Calculated properties

crystal, space group, system, method, density of states N(E) averaged over approximately E_F ± 0.4 eV [states/eV per atom]
Al5 Mo1, No. 182, "W_Mo center, site fraction 1/6", PBEsol, 0.198